DFT results

We ran scalar-relativistic PBE0 on an isolated neutral Ag–Bi atom pair (lowest-energy electronic solution found, head-on encounter, energy as ECM) (remark: not checked against measurements; lacks spin-orbit coupling, which matters here) and found that its closest-approach distance at 1 eV is 2.105 Å, its closest-approach distance at 3 eV is 1.989 Å, its closest-approach distance at 10 eV is 1.785 Å, its closest-approach distance at 30 eV is 1.554 Å and its closest-approach distance at 100 eV is 1.281 Å. When an isolated neutral Cu–La atom pair (lowest-energy electronic solution found, head-on encounter, energy as ECM) is calculated with scalar-relativistic ωB97M-V (remark: not checked against measurements), the closest-approach distance at 1 eV is 1.936 Å, the closest-approach distance at 3 eV is 1.798 Å, the closest-approach distance at 10 eV is 1.582 Å, the closest-approach distance at 30 eV is 1.352 Å, the closest-approach distance at 100 eV is 1.089 Å and the closest-approach distance at 300 eV is 0.869 Å. When an isolated neutral Ga–Cd atom pair (lowest-energy electronic solution found, head-on encounter, energy as ECM) is calculated with scalar-relativistic CCSD(T) (remark: not checked against measurements), the closest-approach distance at 1 eV is 2.154 Å, the closest-approach distance at 3 eV is 1.933 Å, the closest-approach distance at 10 eV is 1.650 Å, the closest-approach distance at 30 eV is 1.388 Å, the closest-approach distance at 100 eV is 1.116 Å and the closest-approach distance at 300 eV is 0.878 Å. When an isolated neutral P–In atom pair (lowest-energy electronic solution found, head-on encounter, energy as ECM) is calculated with scalar-relativistic CCSD(T) (remark: not checked against measurements), the closest-approach distance at 1000 eV is 0.556 Å and the closest-approach distance at 3000 eV is 0.3772 Å. We ran scalar-relativistic ωB97M-V on an isolated neutral N–Sc atom pair (lowest-energy electronic solution found, head-on encounter, energy as ECM) (remark: not checked against measurements; the basis may hold a barely bound electron too tightly) and found that its closest-approach distance at 300 eV is 0.544 Å. We ran scalar-relativistic r2SCAN on an isolated neutral Ca–Pb atom pair (lowest-energy electronic solution found, head-on encounter, energy as ECM) (remark: not checked against measurements) and found that its closest-approach distance at 300 eV is 0.894 Å, its closest-approach distance at 1000 eV is 0.646 Å and its closest-approach distance at 3000 eV is 0.4541 Å. We ran scalar-relativistic LDA on an isolated neutral Sn–La atom pair (lowest-energy electronic solution found, head-on encounter, energy as ECM) (remark: not checked against measurements) and found that its closest-approach distance at 1000 eV is 0.737 Å and its closest-approach distance at 3000 eV is 0.533 Å. When an isolated neutral Al–Rh atom pair (lowest-energy electronic solution found, head-on encounter, energy as ECM) is calculated with scalar-relativistic PBE0 (remark: not checked against measurements), the closest-approach distance at 1 eV is 1.649 Å, the closest-approach distance at 3 eV is 1.575 Å, the closest-approach distance at 10 eV is 1.423 Å, the closest-approach distance at 30 eV is 1.229 Å, the closest-approach distance at 100 eV is 0.988 Å and the closest-approach distance at 300 eV is 0.750 Å.